Simulation summary

According to DFT-LDA, the point defect Si_As (next to 3 Au and 6 Ca) in trigonal AuCaAs [P31m] (1 out of 9) (remark: doubtful: it includes the strain energy of another functional's geometry) has a substitution energy of 0.79 eV. At the vdW-DF-cx level, tetragonal Ni4PdIrGe4Si2 [I4mm] shows a formation energy of -0.23 eV/atom. At the MACE-MPA-0 (machine-learned potential) level, TiCo2Al5 [I4/mmm] shows a volume of 13.8 Å³/atom. According to SOGGA, monoclinic HfCu2S3 (100) [P21/m] (slab thickness = 12.1 Å) (remark: doubtful: it includes the strain energy of another functional's geometry) has a surface energy of 0.30 J/m2.